Simulation summary

HSE06 + spin-orbit coupling gives Ag2CdSiTe4 (I-42m) a Seebeck coefficient S (undoped, DOS scattering, 600 K) of -753 uV/K and a Seebeck coefficient S (undoped, DOS scattering, 900 K) of -504 uV/K.
r²SCAN + spin-orbit coupling gives Cd2GeAs4 (Pnma, no. 62) (remark: The undoped crystal's own electrons and holes change the coefficient by 10 μV/K or more up to 10¹⁸ per cm³ at 600 K and up to 10¹⁹ at 900 K, and the second set's often at heavier doping and lower temperature too. Those values, of which some even have their sign reversed, hang on the gap, and on giving electrons and holes the same relaxation time. r2SCAN usually makes a gap too narrow. HSE06 gives these bands a gap of 0.66 eV) a Seebeck coefficient S (undoped, DOS scattering, 300 K) of -604 uV/K, a Seebeck coefficient S (undoped, DOS scattering, 600 K) of -299 uV/K and a Seebeck coefficient S (undoped, DOS scattering, 900 K) of -183 uV/K.
r²SCAN + spin-orbit coupling predicts that CdZnSe2 (I-42d) has a Seebeck coefficient S (undoped, DOS scattering, 900 K) of -715 uV/K.
r²SCAN + spin-orbit coupling gives Na2Au (I4/mcm, no. 140) (remark: The undoped crystal's own electrons and holes change the coefficient by 10 μV/K or more up to 10²¹ per cm³ at 300 K, up to 10²¹ at 600 K and up to 10²¹ at 900 K, and the second set's often at heavier doping and lower temperature too. Those values, of which some even have their sign reversed, hang on the overlap, and on giving electrons and holes the same relaxation time. r2SCAN can close a real gap) a Seebeck coefficient S (undoped, DOS scattering, 300 K) of 1 uV/K, a Seebeck coefficient S (undoped, DOS scattering, 600 K) of 1 uV/K and a Seebeck coefficient S (undoped, DOS scattering, 900 K) of 1 uV/K.
HSE06 + spin-orbit coupling gives HfSnS3 (Pnma) a Seebeck coefficient S (undoped, DOS scattering, 900 K) of 88 uV/K.
r²SCAN + spin-orbit coupling gives defect chalcopyrite CdGa2Te4 a Seebeck coefficient S (undoped, DOS scattering, 900 K) of -37 uV/K.
r²SCAN + spin-orbit coupling gives Cd4ZnTe5 (R3m) (remark: The undoped crystal's own electrons and holes change the coefficient by 10 μV/K or more up to 10¹⁸ per cm³ at 900 K, and the second set's often at heavier doping and lower temperature too. Those values hang on the gap, and on giving electrons and holes the same relaxation time. r2SCAN usually makes a gap too narrow. HSE06 gives these bands a gap of 1.28 eV) a Seebeck coefficient S (undoped, DOS scattering, 600 K) of -779 uV/K and a Seebeck coefficient S (undoped, DOS scattering, 900 K) of -520 uV/K.
r²SCAN + spin-orbit coupling predicts that Sr2PdTiO6 (I4/m, no. 87) (remark: The undoped crystal's own electrons and holes change the coefficient by 10 μV/K or more up to 10¹⁸ per cm³ at 600 K and up to 10¹⁹ at 900 K, and the second set's often at heavier doping and lower temperature too. Those values, of which some even have their sign reversed, hang on the gap, and on giving electrons and holes the same relaxation time. r2SCAN usually makes a gap too narrow. HSE06 gives these bands a gap of 2.27 eV) has a Seebeck coefficient S (undoped, DOS scattering, 600 K) of -868 uV/K and a Seebeck coefficient S (undoped, DOS scattering, 900 K) of -596 uV/K.
r²SCAN + spin-orbit coupling predicts that ScPtP (Pnma, no. 62) (remark: The undoped crystal's own electrons and holes change the coefficient by 10 μV/K or more up to 10²⁰ per cm³ at 300 K, up to 10²¹ at 600 K and up to 10²¹ at 900 K, and the second set's often at heavier doping and lower temperature too. Those values, of which some even have their sign reversed, hang on the overlap, and on giving electrons and holes the same relaxation time. r2SCAN can close a real gap. HSE06 gives these bands no gap) has a Seebeck coefficient S (undoped, DOS scattering, 300 K) of -25 uV/K, a Seebeck coefficient S (undoped, DOS scattering, 600 K) of -31 uV/K and a Seebeck coefficient S (undoped, DOS scattering, 900 K) of -28 uV/K.
HSE06 + spin-orbit coupling predicts that ScCuSi (P-62m) has a Seebeck coefficient S (undoped, DOS scattering, 300 K) of -7 uV/K, a Seebeck coefficient S (undoped, DOS scattering, 600 K) of -13 uV/K and a Seebeck coefficient S (undoped, DOS scattering, 900 K) of -11 uV/K.
r²SCAN + spin-orbit coupling predicts that CdGeAsP (Cc, no. 9) (remark: The undoped crystal's own electrons and holes change the coefficient by 10 μV/K or more up to 10¹⁸ per cm³ at 900 K, and the second set's often at heavier doping and lower temperature too. Those values hang on the gap, and on giving electrons and holes the same relaxation time. r2SCAN usually makes a gap too narrow. HSE06 gives these bands a gap of 1.06 eV) has a Seebeck coefficient S (undoped, DOS scattering, 600 K) of -533 uV/K and a Seebeck coefficient S (undoped, DOS scattering, 900 K) of -348 uV/K.
r²SCAN + spin-orbit coupling gives CoAuS2 (R-3m, no. 166) (remark: The undoped crystal's own electrons and holes change the coefficient by 10 μV/K or more up to 10¹⁹ per cm³ at 600 K and up to 10²⁰ at 900 K, and the second set's often at heavier doping and lower temperature too. Those values, of which some even have their sign reversed, hang on the gap, and on giving electrons and holes the same relaxation time. r2SCAN usually makes a gap too narrow. HSE06 gives these bands a gap of 1.19 eV) a Seebeck coefficient S (undoped, DOS scattering, 300 K) of 158 uV/K, a Seebeck coefficient S (undoped, DOS scattering, 600 K) of -1 uV/K and a Seebeck coefficient S (undoped, DOS scattering, 900 K) of -30 uV/K.
HSE06 + spin-orbit coupling predicts that Nb2O3 (C2/c, no. 15) has a Seebeck coefficient S (undoped, DOS scattering, 300 K) of -9 uV/K, a Seebeck coefficient S (undoped, DOS scattering, 600 K) of -34 uV/K and a Seebeck coefficient S (undoped, DOS scattering, 900 K) of -47 uV/K.
r²SCAN + spin-orbit coupling gives nevskite (BiSe) (remark: The undoped crystal's own electrons and holes change the coefficient by 10 μV/K or more up to 10²⁰ per cm³ at 300 K, up to 10²⁰ at 600 K and up to 10²¹ at 900 K, and the second set's often at heavier doping and lower temperature too. Those values, of which some even have their sign reversed, hang on the overlap, and on giving electrons and holes the same relaxation time. r2SCAN can close a real gap. HSE06 gives these bands no gap) a Seebeck coefficient S (undoped, DOS scattering, 300 K) of -43 uV/K, a Seebeck coefficient S (undoped, DOS scattering, 600 K) of -59 uV/K and a Seebeck coefficient S (undoped, DOS scattering, 900 K) of -51 uV/K.
r²SCAN + spin-orbit coupling gives GeSi2As3 (C2/m, no. 12) (remark: The undoped crystal's own electrons and holes change the coefficient by 10 μV/K or more up to 10¹⁸ per cm³ at 900 K, and the second set's often at heavier doping and lower temperature too. Those values hang on the gap, and on giving electrons and holes the same relaxation time. r2SCAN usually makes a gap too narrow. HSE06 gives these bands a gap of 1.24 eV) a Seebeck coefficient S (undoped, DOS scattering, 600 K) of -237 uV/K and a Seebeck coefficient S (undoped, DOS scattering, 900 K) of -62 uV/K.
HSE06 + spin-orbit coupling predicts that CaSn2S3 (I4/mmm, no. 139) has a Seebeck coefficient S (undoped, DOS scattering, 300 K) of 600 uV/K, a Seebeck coefficient S (undoped, DOS scattering, 600 K) of 256 uV/K and a Seebeck coefficient S (undoped, DOS scattering, 900 K) of 152 uV/K.
HSE06 + spin-orbit coupling gives Ba2Cu3P4 (Ibam, no. 72) a Seebeck coefficient S (undoped, DOS scattering, 300 K) of -20 uV/K, a Seebeck coefficient S (undoped, DOS scattering, 600 K) of -27 uV/K and a Seebeck coefficient S (undoped, DOS scattering, 900 K) of -31 uV/K.
r²SCAN + spin-orbit coupling gives SrIr2P2 (P3221, no. 154) (remark: The undoped crystal's own electrons and holes change the coefficient by 10 μV/K or more up to 10¹⁸ per cm³ at 300 K, up to 10²⁰ at 600 K and up to 10²⁰ at 900 K, and the second set's often at heavier doping and lower temperature too. Those values, of which some even have their sign reversed, hang on the gap, and on giving electrons and holes the same relaxation time. r2SCAN usually makes a gap too narrow. HSE06 gives these bands a gap of 0.51 eV) a Seebeck coefficient S (undoped, DOS scattering, 300 K) of -83 uV/K, a Seebeck coefficient S (undoped, DOS scattering, 600 K) of -52 uV/K and a Seebeck coefficient S (undoped, DOS scattering, 900 K) of -53 uV/K.
r²SCAN + spin-orbit coupling predicts that Ba2HfZrS6 (Fm-3m) (remark: The undoped crystal's own electrons and holes change the coefficient by 10 μV/K or more up to 10¹⁹ per cm³ at 900 K, and the second set's often at heavier doping and lower temperature too. Those values, of which some even have their sign reversed, hang on the gap, and on giving electrons and holes the same relaxation time. r2SCAN usually makes a gap too narrow. HSE06 gives these bands a gap of 1.25 eV) has a Seebeck coefficient S (undoped, DOS scattering, 600 K) of -666 uV/K and a Seebeck coefficient S (undoped, DOS scattering, 900 K) of -456 uV/K.
r²SCAN + spin-orbit coupling predicts that Rb3BAs2 (C2/c) has a Seebeck coefficient S (undoped, DOS scattering, 900 K) of -990 uV/K.
r²SCAN + spin-orbit coupling gives SrAu2GeSe4 (I222) (remark: The undoped crystal's own electrons and holes change the coefficient by 10 μV/K or more up to 10¹⁸ per cm³ at 900 K, and the second set's often at heavier doping and lower temperature too. Those values hang on the gap, and on giving electrons and holes the same relaxation time. r2SCAN usually makes a gap too narrow. HSE06 gives these bands a gap of 1.11 eV) a Seebeck coefficient S (undoped, DOS scattering, 600 K) of -85 uV/K and a Seebeck coefficient S (undoped, DOS scattering, 900 K) of -4 uV/K.
r²SCAN + spin-orbit coupling predicts that BaMoON2 (C2221, no. 20) (remark: The undoped crystal's own electrons and holes change the coefficient by 10 μV/K or more up to 10¹⁸ per cm³ at 900 K, and the second set's often at heavier doping and lower temperature too. Those values hang on the gap, and on giving electrons and holes the same relaxation time. r2SCAN usually makes a gap too narrow. HSE06 gives these bands a gap of 1.85 eV) has a Seebeck coefficient S (undoped, DOS scattering, 600 K) of -842 uV/K and a Seebeck coefficient S (undoped, DOS scattering, 900 K) of -624 uV/K.
r²SCAN + spin-orbit coupling predicts that YCuO3 (Pbcm) (remark: The undoped crystal's own electrons and holes change the coefficient by 10 μV/K or more up to 10¹⁸ per cm³ at 900 K, and the second set's often at heavier doping and lower temperature too. Those values hang on the gap, and on giving electrons and holes the same relaxation time. r2SCAN usually makes a gap too narrow. HSE06 gives these bands a gap of 2.53 eV) has a Seebeck coefficient S (undoped, DOS scattering, 900 K) of 359 uV/K.
HSE06 + spin-orbit coupling gives PtS2 (R-3m, no. 166) a Seebeck coefficient S (undoped, DOS scattering, 900 K) of -699 uV/K.
r²SCAN + spin-orbit coupling predicts that SrNb2O4 (Pbcm, no. 57) has a Seebeck coefficient S (undoped, DOS scattering, 900 K) of 607 uV/K.
HSE06 + spin-orbit coupling predicts that NaCl-type CdS has a Seebeck coefficient S (undoped, DOS scattering, 900 K) of -659 uV/K.
HSE06 + spin-orbit coupling predicts that AgHg2AlS4 (I-42m, no. 121) has a Seebeck coefficient S (undoped, DOS scattering, 900 K) of -797 uV/K.
r²SCAN + spin-orbit coupling predicts that Ba2Ca2Sb2O (I4/mmm, no. 139) (remark: The undoped crystal's own electrons and holes change the coefficient by 10 μV/K or more up to 10¹⁸ per cm³ at 600 K and up to 10¹⁹ at 900 K, and the second set's often at heavier doping and lower temperature too. Those values hang on the gap, and on giving electrons and holes the same relaxation time. r2SCAN usually makes a gap too narrow. HSE06 gives these bands a gap of 0.72 eV) has a Seebeck coefficient S (undoped, DOS scattering, 300 K) of -261 uV/K, a Seebeck coefficient S (undoped, DOS scattering, 600 K) of -171 uV/K and a Seebeck coefficient S (undoped, DOS scattering, 900 K) of -136 uV/K.
r²SCAN + spin-orbit coupling predicts that HfS2 (P21/m, no. 11) has a Seebeck coefficient S (undoped, DOS scattering, 900 K) of -630 uV/K.
r²SCAN + spin-orbit coupling predicts that CuInTeS (R3m, no. 160) (remark: The undoped crystal's own electrons and holes change the coefficient by 10 μV/K or more up to 10²¹ per cm³ at 300 K, up to 10²¹ at 600 K and up to 10²¹ at 900 K, and the second set's often at heavier doping and lower temperature too. Those values, of which some even have their sign reversed, hang on the overlap, and on giving electrons and holes the same relaxation time. r2SCAN can close a real gap. HSE06 gives these bands no gap) has a Seebeck coefficient S (undoped, DOS scattering, 300 K) of -5 uV/K, a Seebeck coefficient S (undoped, DOS scattering, 600 K) of -9 uV/K and a Seebeck coefficient S (undoped, DOS scattering, 900 K) of -12 uV/K.
hybrid DFT (HSE06) predicts that NdRuAsO (P4/nmm, no. 129) has a Seebeck coefficient S (undoped, DOS scattering, 300 K) of -1 uV/K, a Seebeck coefficient S (undoped, DOS scattering, 600 K) of -9 uV/K and a Seebeck coefficient S (undoped, DOS scattering, 900 K) of -17 uV/K.
r²SCAN + spin-orbit coupling gives NaCl-type HfC (remark: The undoped crystal's own electrons and holes change the coefficient by 10 μV/K or more up to 10²¹ per cm³ at 300 K, up to 10²¹ at 600 K and up to 10²¹ at 900 K, and the second set's often at heavier doping and lower temperature too. Those values, of which some even have their sign reversed, hang on the overlap, and on giving electrons and holes the same relaxation time. r2SCAN can close a real gap. HSE06 gives these bands no gap) a Seebeck coefficient S (undoped, DOS scattering, 300 K) of -7 uV/K, a Seebeck coefficient S (undoped, DOS scattering, 600 K) of -7 uV/K and a Seebeck coefficient S (undoped, DOS scattering, 900 K) of -9 uV/K.